r2SCAN+rVV10 run on fluorosilicate glass (SiOF) with 7% F (modelled as Si36F8O68), reaction Si-O + H2S → Si-SH + H-O of one molecule with one Si-O bond, at one 1.61 Å bond picked as typical, with the attacked Si bonded to 4 O, and the leaving O to 2 Si at an angle of 168° to the bond (remark: this method missed its lab check on reaction energies; the glass is a bond-switching model) finished: ΔG_r (T = 25 °C, p_i = 1 bar for every gas) = 1.62 eV, ΔG_r (T = 400 °C, p_i = 1 bar for every gas) = 2.23 eV, ΔG_r (T = 900 °C, p_i = 1 bar for every gas) = 2.98 eV
DD-PBE0 on HSE06 geometries run on 4H-SiC, Pt-on-Si substitution, 4H polytype, charge +1, spin 1/2, on the hexagonal site of Si, about Cs symmetry, nucleus: Si with 4 C at 1.87 to 1.88 Å, 3.14 Å from the atom with the most spin, mean of 2 alike (remark: the isotropic part lacks core polarization) finished: isotropic HFCC of ²⁹Si = -15.2 MHz, A_dip(²⁹Si) (A∥ = A_iso + 2A_dip) = -1.52 MHz
r²SCAN run on NiAl (space group #221), under (112)[11-1] shear, all other stress components relaxed (remark: past the first instability in r2SCAN) finished: true shear stress τ at γ = 35% = 17.6 GPa
HSE06 ΔSCF on r2SCAN+rVV10 geometries run on silicon (100) surface in the 2×1 reconstruction with one chlorine atom bonded to each dimer atom, F atom (in F2S, which has no bond to the surface; bonded to S; one of 2 alike) of reacted SF4 (split into F2S (with no bond to the surface) and 2 × F (on Si)), areal coverage of 0.85 per square nanometer (remark: not checked against measurements; other products may be lower; less sure, as electrons probably drifted into a level that the hole pulls down) finished: F 1s core-electron binding-energy shift relative to molecular SF4 in the gas phase, F bound to S, mean over 4 atoms = -1.95 eV
RPBE//r2SCAN+rVV10 run on H-passivated Ge(100)-(2×1), one H per dimer atom, with 6.3 O per nm² adsorbed, removal of one surface atom as GeH(g), surface unit cell of 1.28 nm² (remark: not checked against measurements; a rebuilt layer, which a real surface needn't reach; an upper bound) finished: minimum removal energy over the sites sampled, any ligands coming from the surface = 4.08 eV
r2SCAN ΔSCF on r2SCAN+rVV10 geometries run on a-Si2N2O whose surface holds 1.7 NH2, 3.4 OH and 3.4 NH per nm², C atom (in C2HF3O2; bonded to 3 F and C) of reacted CF3COOH (inserted into a surface Si-N bond), areal coverage of 0.85 per square nanometer (remark: not checked against measurements; one small patch, and a learned potential made the glass; the surface is metastable, as it has a lower form; other products may be lower) finished: ΔE_B(C 1s) relative to C coordinated by 3 F and one C in CF3COOH gas = -1.88 eV, initial-state contribution to the C 1s core-level shift relative to C bonded to 3 F and C in gas-phase CF3COOH = -0.63 eV, C 1s BE shift due to final-state effects (ref. C bound to 3 F and C in CF3COOH vapour) = -1.25 eV
HSE06-D3//r2SCAN+rVV10 run on RuCp2 adsorbed on bare β-Si3N4(0001), coverage 0.67 × 10¹⁴ cm⁻², molecular state (remark: not checked against measurements; partly dissociated, with a bond stretched by over 18%; the surface is metastable, as it has a lower form) finished: E_ads (negative for stable adsorption) = -3.47 eV
r2SCAN-D4/SMD//B3LYP-D4 run on the aqueous cleavage of the Zr-O bond of Zr(OH)F2-OZr(OH)3 (a cluster model of ZrO2) by F⁻, 3 further explicit waters, etchant at 1 mol/L, a path on which the metal first binds the new group (remark: this method missed its lab check; the metal has fewer neighbors than in many solids, so may react far more easily than its film; the metal may hold too few waters; ωB97M-V's barriers on metals are below measured ones; forms with a further bridge, which can be much lower, were left out) finished: largest free energy barrier at 25 °C measured from the reactants or any preceding minimum = 59.7 kJ mol⁻¹, lg(k/s⁻¹) per bond from Eyring theory at 25 °C and c(etchant) = 1 mol/L = 2.3
DD-r2SCAN run on beta-Ga2O3 (space group #12), In-on-Ga substitution complexed with an O-site vacancy, most stable geometry for each charge state (remark: the pair may not be bound; its two charges lie on unlike sites or axes; not checked against measurements) finished: transition level (2+/0) above E_v = 3.26 eV, ∂(ε(+2/0) − E_VBM)/∂P = -27 meV/GPa, pressure coefficient of the energy separation from the (+2/0) level up to the CBM = 72 meV/GPa
GGA-PBEsol run on low-cristobalite SiO2(101) (single-silanol coverage: 4.9 nm⁻²), band of the Si-O stretch of OH bonded to Si (2 modes per cell) at the reacting site after the step O-HfBr3* + NH3 → O-HfBr2(NH2)* + HBr (earlier: HfBr4 binds at O-H and loses Br as HBr), 1.6 nm² supercell (remark: another conformer than in r2SCAN+rVV10; the product may have lower forms) finished: ⟨d⟩ of the stretching bonds = 1.619 Å
TASK run on Si2N2O/Si(001), Si dangling bond (backed by three Si, a centre of the Pb family) with N in place of the Si near the interface, 0.9 angstroms inside the silicon from interface 1 (remark: one site in one model; shallow levels aren't counted; the defect moves or rebonds away from this site) finished: thermodynamically stable charge state with the Fermi level at the Si valence band maximum = 2 e, stable charge state with the Fermi level at the conduction band minimum of Si = -1 e
r²SCAN run on amorphous In-Ga-Zn oxide (In:Ga:Zn = 2:3:1), In atom (neighbours O at 2.08, 2.11, 2.16, 2.40 and 2.60 Å; H at 1.80 Å; nearest metal Zn at 3.05 Å; 1.8 Å from the defect) at interstitial H (charge -1; as H on metal; nearest metals In at 1.8 Å, Zn at 1.9 Å, Ga at 2.3 Å, In at 2.6 Å and In at 3.5 Å) (remark: such values missed their lab check, which had only other elements; a learned potential made the glass; usually not the lowest form at this charge; includes a lasting rearrangement of the glass) finished: ¹¹⁵In quadrupolar coupling constant C_Q = -304 MHz, quadrupolar asymmetry = 0.77
HSE06 ΔSCF on r2SCAN geometries run on amorphous In-Ga-Zn oxide (In:Ga:Zn = 2:1:1), In atom (with a share of the trapped electrons; neighbours O at 2.12, 2.14, 2.16 and 2.45 Å; nearest metal Zn at 2.75 Å; 3.15 Å from the defect) at interstitial H (charge -1; as a hydroxyl; nearest metals Zn at 2.4 Å, Zn at 2.4 Å, Ga at 2.8 Å, In at 2.9 Å and Ga at 3.0 Å) (remark: not checked against measurements; a learned potential made the glass; it may ionize in a larger cell; metals trap two of the electrons, and in HSE06 such forms are almost never as stable as charge +1; without the cell's charged background, about 0.2 eV higher per unit of positive charge) finished: In 3d chemical shift in binding energy, referenced to the average of all In sites in the defect-free film = -0.36 eV
r2SCAN ΔSCF on HSE06 geometries run on SiO2/Si(110), Si atom (bonded to 3 O at 1.62 to 1.64 Å and 1 Si at 2.54 Å; 1.4 Å from the defect's centre; 2.2 Å into the amorphous SiO2 from the interface) at an O vacancy (charge 0; 0.9 Å into the amorphous SiO2 from the interface) in a stack (remark: atoms' shifts narrowly missed their lab check; one small model of the interface; the frozen core made Si's shifts 12% too large in test molecules; includes this model's interface dipole) finished: ΔE_B(Si 2p) referenced to the mean E_B inside the Si without the defect = 2.92 eV
PBEsol (partly with r2SCAN force constants) + T-matrix run on zinc-blende GeSi, In-on-Si substitution, ordered model, q = -1 (remark: not checked against measurements; the real, disordered material conducts heat much less well) finished: lowest phonon resonance frequency (sharp or broad resonance) in the scattering phase shifts = 1.8 THz
PBEsol + non-self-consistent spin-orbit coupling on rescaled r2SCAN geometries run on Nb3Al (space group Pm-3n), free-standing 0.72 nm thick (100) film, 5 atomic layers, both faces Al/Nb-terminated, 300 K, current along the less conductive in-plane <100> axis (remark: not checked against measurements; functionals differ widely on its moments) finished: conductance per unit width in the ballistic limit (Fermi energy shifted by -0.2 eV) = 5.91 G₀/nm, conductance per unit width in the ballistic limit (Fermi energy shifted by -0.1 eV) = 6.16 G₀/nm, conductance per unit width in the ballistic limit (Fermi energy shifted by +0.1 eV) = 3.42 G₀/nm, conductance per unit width in the ballistic limit (Fermi energy shifted by +0.2 eV) = 3.99 G₀/nm
HSE run on α-Al2O3 (space group #167), Ga-on-Al substitution complexed with an O self-interstitial, charge -1, spin 1/2, about C1 symmetry, nucleus: O with 3 Al at 1.81 to 1.96 Å and 1 Ga at 1.91 Å, 3.86 Å from the atom with the most spin (remark: this charge is never the stable one) finished: isotropic part of the ¹⁷O hyperfine tensor = -28.2 MHz, anisotropic part b of the ¹⁷O hyperfine interaction (A∥ = a_iso + 2b) = -8.03 MHz, oxygen-17 quadrupole coupling constant (QCC) = -2.53 MHz, η_EFG = 0.86, Voronoi spin population of the atom = 0.043 electrons, s-orbital spin population in the atom's PAW sphere = 0.003 electrons
r2SCAN on HSE06 geometries run on hafnon (HfSiO4), Co-on-Hf substitution, charge -3, spin 1, about C2v symmetry, nucleus: O with 1 Si at 1.60 Å, 1 Hf at 2.00 Å and 1 Co at 2.25 Å, 2.25 Å from the atom with the most spin, mean of 2 alike (remark: in a test radical the isotropic part was over 25% off the all-electron value) finished: isotropic part of the ¹⁷O hyperfine tensor = -10.6 MHz, anisotropic part b of the ¹⁷O hyperfine interaction (A∥ = a_iso + 2b) = -2.28 MHz
PW6B95-D3(BJ)//ωB97X-D3(BJ) run on reactant-side complex (gas-phase ligand exchange, Ga(C2H5)F2 + Zn(C2H5)2 → Ga(C2H5)2F + Zn(C2H5)F), calculated as a singlet (remark: not checked against measurements) finished: enthalpy relative to the separated reactants at 298 K = -44.9 kJ mol⁻¹
r2SCAN+rVV10 run on freestanding (101)-oriented ZrO2 thin film 8 cation layers thick, cut from the ferroelectric orthorhombic Pca2_1 phase, polar c axis, +3% in-plane biaxial strain, 1 OH⁻ on the P+ face and 1 H⁺ on the P− face per 39 Å² (remark: not checked against measurements; the bare film is only metastable; sensitive to the arrangement of H) finished: ionization potential change ΔI compared with the bare slab (bulk valence band top to vacuum level, both faces averaged) = 0.36 eV
rev-vdW-DF2 run on adsorbate-free Nb(110) surface, ordered monolayer of the carboxylic acid C9H18O2 (R-COOH → RCOO* + ½ H2, R = octyl), areal density 4.34 nm⁻², 1-molecule supercell (remark: not checked against measurements) finished: Φ_bare = 4.68 eV
optB88-vdW//rev-vdW-DF2 run on CH3OH* → CH3O* + H* on Mo(110) precovered with 4.5 N(CH3)2/nm², 1.12 nm² surface supercell (remark: the same calculation in rev-vdW-DF2 missed its lab check on clean surfaces' barriers; the layer rearranges into a higher form than its reference, and a lower one may exist; any barrier to entering the layer is left out) finished: E_TS − E(gas-phase reactant) = -0.11 eV
r²SCAN run on layered hexagonal (held flat) GaN with Sr on 4.17% of the cation sites and Hf on 4.17% of the cation sites, stress-free, one quasi-random Ga44Sr2Hf2N48 cell (remark: not checked against measurements) finished: total energy difference with respect to the wurtzite phase = 436.0 meV per formula unit
rev-vdW-DF2 run on amorphous HfO2 with a surface OH density of 6.7 nm⁻², band of the symmetric Hf-O stretch of OH bonded to two Hf (2 modes per cell) at the reacting site after the step O-H* + HfCl4 → O-HfCl3* + HCl, 1.2 nm² supercell (remark: one small patch, and a learned potential made the glass; the product may have lower forms) finished: ⟨d⟩ of the stretching bonds = 2.142 Å
r²SCAN run on wurtzite GaN (space group P63mc), Li on Ga's site, charge -2, C3v symmetry finished: average Li–N bond length over 4 bonds to the defect Li = 2.026 Å, total magnetic moment (spin contribution) = 0 Bohr magnetons
r2SCAN+rVV10 run on single Cs adatom on free-standing graphene containing a reconstructed V2(555-777) divacancy, at its adsorption site finished: Q_B(Cs) = 0.89 e, Hirshfeld atomic spin moment, Cs = 0.00 Bohr magnetons, total spin moment M_tot = 0.0 Bohr magnetons, shortest Cs-C distance = 3.24 Å
r²SCAN run on In-Ga-Zn oxide (amorphous, 5:1:6 metal atomic ratio), In atom (neighbours O at 2.13, 2.14, 2.16, 2.19, 2.31 and 2.35 Å; nearest metal Zn at 3.00 Å; 5.01 Å from the defect) at an O vacancy holding one H (charge 0; as H on metal; the missing O was bonded to 2 In and 2 Zn; nearest metals In at 1.7 Å, In at 2.1 Å, Zn at 2.5 Å, Zn at 2.7 Å and Zn at 2.9 Å) (remark: a learned potential made the glass; it may ionize in a larger cell; this form is never the stable one in HSE06) finished: s-orbital spin population in the atom's PAW sphere = 0.002 electrons, p component of the local spin magnetization in the PAW sphere = 0.001 electrons, local d spin magnetization in the PAW sphere = 0.001 electrons
DD-PBE0 on HSE06 geometries run on cubic Y2O3 (space group #206), Hf-on-Y substitution complexed with an interstitial H atom, charge +1, spin 1/2, on the Y site with 6 O at a mean 2.28 Å, about C1 symmetry, nucleus: O with 4 Y at 2.24 to 2.32 Å and 1 H at 2.55 Å, 2.55 Å from the atom with the most spin (remark: this charge is never the stable one) finished: isotropic part of the ¹⁷O hyperfine tensor = -11.7 MHz, anisotropic part b of the ¹⁷O hyperfine interaction (A∥ = a_iso + 2b) = -7.57 MHz, oxygen-17 quadrupole coupling constant (QCC) = -1.05 MHz, Voronoi spin population of the atom = 0.042 electrons
r2SCAN+rVV10 with HSE06 band edges run on Al2SbAs (space group #115), B-on-Sb substitution, ordered alloy, under the most favorable growth conditions for the defect, Δμ_B = -0.1 eV and Δμ_Sb = -0.48 eV relative to the elemental phases (remark: not converged with the cell's size; not checked against measurements) finished: defect formation energy at the valence band maximum (q = -1) = 2.86 eV
HSE run on InAl3P4 (space group P-43m), Rh on In's site, an ordered alloy finished: r_min(Rh–P), charge state q = -1 = 2.36 Å, Rh off-site displacement, q = -1 = 0.01 Å, r_min(Rh–P), charge state q = -2 = 2.34 Å, Rh off-site displacement, q = -2 = 0.16 Å
LAK on r2SCAN geometries run on amorphous Ga-Zn oxide (Ga:Zn = 1:2), O atom (bonded to 1 Ga and 3 Zn; 2.91 Å from the defect) at an O vacancy with one H 2.1 Å away (charge +1; as H on metal; the missing O was bonded to 3 Ga; the metals nearest to the vacant site are Ga at 1.9 Å, Ga at 2.2 Å, Ga at 2.4 Å, Zn at 2.6 Å and Zn at 2.7 Å) (remark: such values missed their lab check; a learned potential made the glass) finished: ¹⁷O quadrupole coupling constant (C_Q) = -2.92 MHz
GGA-PBEsol run on diffusion of the pair of substitutional Al and a vacancy on Ta sites along the Σ7 (21-30) twin boundary in WC-type TaN (remark: not checked against measurements; not relaxed in its magnetic state) finished: lowest activation energy for migration along the boundary minus that in the bulk = 0.11 eV, migration barrier in the easiest direction minus the bulk's, plus the segregation energy = -0.89 eV